Q: What does ωB97M-V/SMD//B3LYP-D4 give for the aqueous oxidation of the Si-P bond of SiH2(OH)-PH2 (a cluster model of phosphorus-doped silicon) by H2O2 with F⁻ (3 more H2O in the explicit shell, preassociated etchant at 1 mol/L, alternative to the lowest route, oxidation via several elementary steps) (remark: this method missed its lab check)?
A: The free energy of activation ΔG<sub>act</sub> (25 °C, max. rise from reactants or any prior minimum) is 83.0 kJ/mol.

Q: What does HSE06 give for Te at the O position (TeO) in monoclinic gallium(III) oxide (charge +1, spin 1/2, on the O site with 3 Ga at a mean 1.91 Å, about Cs symmetry, nucleus: Ga with 4 O at 1.82 to 1.89 Å, 3.12 Å from the atom with the most spin, mean of 2 alike) (remark: this charge is never the stable one; the isotropic part lacks core polarization)?
A: The principal value of A(⁶⁹Ga) closest to zero is -26.3 MHz, the ⁶⁹Ga A-tensor eigenvalue of intermediate magnitude is -28.9 MHz and the largest-magnitude principal value of the ⁶⁹Ga hyperfine tensor is -29.6 MHz.

Task: estimate the RPBE on rescaled r2SCAN geometries result for interstitial Ar (Ar<sub>i</sub>) in titanium disilicide (#63) (energetically most favorable site, chemical potential taken from gaseous Ar) (remark: not checked against measurements; the lowest interstitial has a host atom off its site, which may take a high barrier to reach; the small cell strains the interstitial, raising its energy).
Answer: E<sub>sol</sub> (no ZPE) 10.68 eV and ΔE<sub>sol</sub> (with r2SCAN ZPE correction) 10.73 eV

Q: What does PBEsol on r2SCAN geometries give for an extra V atom in amorphous Ru72B28 (relaxed from the largest voids, mean over sites) (remark: the same calculation in r2SCAN missed its lab check; a learned potential made the glass; single hops understate the barrier to diffusion)?
A: The minimum migration energy for one hop is 1.78 eV.